Computed values

At the optB86b-vdW on r2SCAN geometries level, titanium diffusing by the vacancy mechanism in ZrSi2 (space group Cmcm, #63) (substitutional on the Zr site, bound to V_Zr, lattice parameters c < a < b) (remark: not checked against measurements) shows an Eb(solute–vacancy), with Eb > 0 for attraction of 0.14 eV. At the r²SCAN level, K migration by the vacancy mechanism in OsAl (space group Pm-3m) (on Os's site, paired with a vacancy of Os) (remark: not checked against measurements) shows an Eb(solute–vacancy), with Eb > 0 for attraction of 0.80 eV. At the optB86b-vdW on r2SCAN geometries level, gold diffusing by the vacancy mechanism in NbSi2 (space group P6_222, #180) (on the Si sublattice, in a pair with one Si vacancy) (remark: not checked against measurements) shows an Eb(solute–vacancy), with Eb > 0 for attraction of 0.18 eV. At the PBEsol on r2SCAN geometries level, cadmium diffusing by the vacancy mechanism in ZrC (space group Fm-3m, #225) (on the C sublattice, in a pair with one C vacancy) (remark: not checked against measurements) shows an Eb(solute–vacancy), with Eb > 0 for attraction of 0.12 eV. According to r²SCAN, yttrium diffusing by the vacancy mechanism in TiN (space group Fm-3m, #225) (on the Ti sublattice, in a pair with one Ti vacancy) (remark: not checked against measurements) has an Eb(solute–vacancy), with Eb > 0 for attraction of 0.06 eV. At the PBEsol on r2SCAN geometries level, silver diffusing by the vacancy mechanism in IrSi (space group Pnma, #62) (substitutional on the Si site, paired with a Si vacancy, b < a < c setting) (remark: not checked against measurements) shows an Eb(solute–vacancy), with Eb > 0 for attraction of 0.39 eV. According to r²SCAN, W migration by the vacancy mechanism in V2AlC (space group P63/mmc) (on Al's site, paired with a vacancy of Al) (remark: not checked against measurements) has an Eb(solute–vacancy), with Eb > 0 for attraction of -0.01 eV. According to RPBE on r2SCAN geometries, lithium diffusing by the vacancy mechanism in AlRh (space group Pm-3m, #221) (on the Rh sublattice, in a pair with one Rh vacancy) (remark: not checked against measurements) has an Eb(solute–vacancy), with Eb > 0 for attraction of 0.06 eV. At the r²SCAN level, beryllium diffusing by the vacancy mechanism in MoP (space group P-6m2, #187) (on the Mo sublattice, in a pair with one Mo vacancy) (remark: not checked against measurements; a structure wasn't relaxed in its final electronic state) shows an Eb(solute–vacancy), with Eb > 0 for attraction of 0.27 eV. According to r²SCAN, Sn migration by the vacancy mechanism in TiSi2 (space group Cmcm) (on Si's site, paired with a vacancy of Si, axes a < c < b) (remark: not checked against measurements) has an Eb(solute–vacancy), with Eb > 0 for attraction of 0.26 eV. According to optB86b-vdW on r2SCAN geometries, cadmium diffusing by the vacancy mechanism in MoN (space group Pnma, #62) (on the Mo site, paired with a V_Mo, axes b < c < a) (remark: not checked against measurements; the perfect host can distort, which makes this less sure; a structure wasn't relaxed in its final electronic state) has an Eb(solute–vacancy), with Eb > 0 for attraction of 0.68 eV. According to optB86b-vdW on r2SCAN geometries, yttrium diffusing by the vacancy mechanism in CoSi2 (space group Fm-3m, #225) (on the Co sublattice, in a pair with one Co vacancy) (remark: not checked against measurements; the host rearranges differently round the pair and the lone vacancy; in the lowest pair an atom of Si has filled the Co vacancy and left its own site empty) has an Eb(solute–vacancy), with Eb > 0 for attraction of 1.60 eV. According to RPBE on r2SCAN geometries, zinc diffusing by the vacancy mechanism in Al2Au (space group Fm-3m, #225) (on the Al sublattice, in a pair with one Al vacancy) (remark: not checked against measurements) has an Eb(solute–vacancy), with Eb > 0 for attraction of 0.03 eV. At the optB86b-vdW on r2SCAN geometries level, In migration by the vacancy mechanism in Ni2Si (space group Pnma) (on Ni's site, paired with a vacancy of Ni, axes b < a < c) (remark: not checked against measurements) shows an Eb(solute–vacancy), with Eb > 0 for attraction of 0.41 eV. According to PBEsol on r2SCAN geometries, tungsten diffusing by the vacancy mechanism in AlSc (space group Pm-3m, #221) (on the Al sublattice, in a pair with one Al vacancy) (remark: not checked against measurements) has an Eb(solute–vacancy), with Eb > 0 for attraction of -0.15 eV. According to r²SCAN, iron diffusing by the vacancy mechanism in Ta2C (space group P-3m1, #164) (on the Ta sublattice, in a pair with one Ta vacancy) (remark: not checked against measurements) has an Eb(solute–vacancy), with Eb > 0 for attraction of 0.61 eV.